DFT results

Crystal & Space group & Functional & Remark & Result \\
\hline
trigonal BiTlMgCl₆ & P312 & mBJ & - & hole mass (harmonic mean over directions) 1.892 m_e \\
orthorhombic Li₃ClI₂ & Imm2 & AM05 & - & hole mass (harmonic mean over directions) 1.125 m_e \\
cubic GaNiTa & F4̄3m & MS-PBEl & doubtful: the gap is so narrow that the bands may be inverted & hole mass (harmonic mean over directions) 0.176 m_e \\
hexagonal ScCsO₂ & P6₃/mmc & DFT (LDA) & - & hole mass (harmonic mean over directions) 0.959 m_e; shear modulus (Hill average) 59.68 GPa; Young's modulus (Hill average) 152.5 GPa; elastic constant C11 241.3 GPa; elastic constant C12 76.75 GPa \\
Cd5MgS4Se2 & Pmm2 & WC & - & hole mass (harmonic mean over directions) 0.306 m_e \\
trigonal WInAlO₆ & P312 & DFT (r2SCAN) & - & hole mass (harmonic mean over directions) 0.965 m_e; highest zone-centre vibration of the computed cell 849.0 cm⁻¹; energy of mixing from Al2WO6 and In2WO6 in the P-31m structure 39.33 meV/atom \\
tetragonal Mg₂CaNP & P4/mmm & mTASK & - & hole mass (harmonic mean over directions) 0.310 m_e; median energy of the optical transitions 5.761 eV \\
orthorhombic GaLiSeS & I2₁2₁2₁ & HISS+SOC & - & hole mass (harmonic mean over directions) 0.539 m_e; shear modulus (Hill average) 23.63 GPa; Young's modulus (Hill average) 60.62 GPa; highest zone-centre vibration of the computed cell 365.9 cm⁻¹; energy of mixing from LiGaS2 and LiGaSe2 in the I-42d structure 5.769 meV/atom; Poisson's ratio (Hill average) 0.283 \\
Ba2ScAuO6 & Fm-3m & DFT (LDA) & - & hole mass (harmonic mean over directions) 2.796 m_e \\
tetragonal Li₂CsTeCl & I4mm & DFT (PBEsol) & - & hole mass (harmonic mean over directions) 1.019 m_e; shear modulus (Hill average) 6.83 GPa; Young's modulus (Hill average) 17.61 GPa; elastic constant C11 35.05 GPa; elastic constant C12 3.30 GPa \\
tetragonal TiCdNa₂O₄ & I4̄ & DFT (r2SCAN) & - & hole mass (harmonic mean over directions) 2.892 m_e \\
cubic sodium zinc antimonide (NaZnSb) & F4̄3m & DFT (r2SCAN) & - & hole mass (harmonic mean over directions) 0.093 m_e \\
tetragonal magnesium indium sulfide (MgIn₂S₄) & P4̄2m & DFT (r2SCAN) & doubtful & hole mass (harmonic mean over directions) 0.630 m_e \\
monoclinic MgAu₂SiO₄ & C2/m & r2SCAN+D3(BJ) & - & hole mass (harmonic mean over directions) 0.466 m_e \\
monoclinic Cd₂KCsSPo₂ & Cm & mBJ & doubtful & hole mass (harmonic mean over directions) 0.575 m_e \\
rhombohedral InC₃O₆H₃ & R3m & HLE16 & doubtful & hole mass (harmonic mean over directions) 1.972 m_e \\
orthorhombic Ti₂LaKO₆ & Imm2 & PBEsol+U & doubtful & hole mass (harmonic mean over directions) 1.909 m_e \\
monoclinic HgMg₅O₆ & P2/m & mTASK & - & hole mass (harmonic mean over directions) 1.219 m_e \\
CsKS & R-3m & vdW-DF & - & hole mass (harmonic mean over directions) 3.485 m_e \\
cubic WCaRaBaO₆ & F4̄3m & vdW-DF2 & doubtful & hole mass (harmonic mean over directions) 2.098 m_e \\
monoclinic HgCdZnAsI₃ & Pm & DFT (r2SCAN) & - & hole mass (harmonic mean over directions) 0.399 m_e; highest zone-centre vibration of the computed cell 250.5 cm⁻¹; energy of mixing from Cd2HgAsI3 and Zn2HgAsI3 in the Pm structure -1.106 meV/atom \\
rhombohedral Al₆TeO₁₂ & R3̄ & PBEsol+SOC & - & hole mass (harmonic mean over directions) 1.101 m_e \\
rhombohedral KSbSe₂ & R3̄m & DFT (r2SCAN) & doubtful & hole mass (harmonic mean over directions) 1.149 m_e \\
HfZrCo2As2 & P-4m2 & BEEF-vdW & - & hole mass (harmonic mean over directions) 1.255 m_e; shear modulus (Hill average) 80.62 GPa; Young's modulus (Hill average) 205.1 GPa; elastic constant C11 256.3 GPa; elastic constant C12 100.0 GPa \\